First-principles data

crystal, case, theory, remark, segregation energy from a substitutional site in bulk Cu (negative if bound) (most stable site) [eV]
Cu (fcc) sigma-3 (111)[1-10] symmetric tilt grain boundary containing Al, solute concentration at the boundary of 1 atom/0.66 nm², PBEsol, the same calculation in r2SCAN missed its lab check, 0.00